Computed values

Task: estimate the transition-state theory on r2SCAN+rVV10 result for the reaction Hf(NMe2)4 → C8H23HfN4* + H* (by C-H scission; Hf(NMe2)4 = tetrakis(dimethylamido)hafnium) at a full inhibitor layer of butylamine (bound by BuNH2 → C4H10N* + ½ H2; 6.1 per nm²) on bare tungsten(110) (A = 1.48 nm², P = 10 Pa) (remark: not checked against measurements; from a constrained structure, not a true saddle; the inhibitors move aside, over an unknown barrier; with estimated vibrations).
Answer: Arrhenius activation energy at 250 °C, relative to the adsorbed state 6.64 eV, log10(A / s⁻¹) for the reaction from the adsorbed state at 250 °C 8.5, log10 of the rate constant from the adsorbed state in s⁻¹ at 250 °C -55.4 and decadic logarithm of the reaction probability per incident molecule at 250 °C -69.8

Task: estimate the transition-state theory on ωB97M-V//r2SCAN+rVV10 result for the reaction O-H* + HfCpCl3 → O-Hf(C5H5)Cl2* + HCl (HfCpCl3 = trichloro(cyclopentadienyl)hafnium) on a-SiO2 with a surface OH coverage of 4.1 per nm² (A = 1.45 nm², P = 10 Pa) (remark: r2SCAN+rVV10 missed its lab check on sticking probabilities; a lower path may exist; one patch of a glass that a learned potential made; the slab has a lower form).
Answer: Arrhenius activation energy at 250 °C, relative to the adsorbed state 0.80 eV, log10 of the rate constant from the adsorbed state in s⁻¹ at 250 °C 5.0, decadic logarithm of the reverse reaction rate constant, k in s⁻¹, at 250 °C 7.0 and decadic logarithm of the reaction probability per incident molecule at 250 °C -2.8

Task: estimate the transition-state theory on r2SCAN+rVV10 result for the reaction Hf(NMe2)4 → C8H23HfN4* + H* (by C-H scission; Hf(NMe2)4 = tetrakis(dimethylamido)hafnium) at a full inhibitor layer of 1,2,4-triazole (bound by triazole → C2H3N3*; 3.8 per nm²) on bare Ru(0001) (1.57 nm² cell, gas at 10 Pa) (remark: not checked against measurements; with estimated vibrations).
Answer: Arrhenius activation energy at 250 °C, relative to the adsorbed state 0.12 eV, log10(A / s⁻¹) for the reaction from the adsorbed state at 250 °C 8.6, log10 of the rate constant from the adsorbed state in s⁻¹ at 250 °C 7.4, decadic logarithm of the reverse reaction rate constant, k in s⁻¹, at 250 °C 10.9 and decadic logarithm of the reaction probability per incident molecule at 250 °C -3.7

Q: What does transition-state theory on rev-vdW-DF2//r2SCAN+rVV10 give for the reaction Si-H* + HfCl4 → Si-Cl* + HfHCl3 on (0001) surface of β-Si3N4 bearing 6.0 Si-H bonds and 6.0 NH groups per square nanometer (A = 1.50 nm², P = 10 Pa) (remark: this method missed its lab check on sticking probabilities)?
A: The Arrhenius activation energy at 250 °C, relative to the adsorbed state is 1.57 eV, the log10 of the rate constant from the adsorbed state in s⁻¹ at 250 °C is -3.8, the decadic logarithm of the reverse reaction rate constant, k in s⁻¹, at 250 °C is 6.0 and the decadic logarithm of the reaction probability per incident molecule at 250 °C is -15.6.